First-principles data

Calculations on an ordered monolayer of the amine C10H6F17N (R-NH2 → RNH2*, R = 1H,1H,2H,2H-perfluorodecyl) on bare Ir(111) substrate (1-molecule cell, 2.62 molecules/nm²) with rev-vdW-DF2 (remark: not checked against measurements) yield a surface work function prior to functionalisation of 5.79 eV.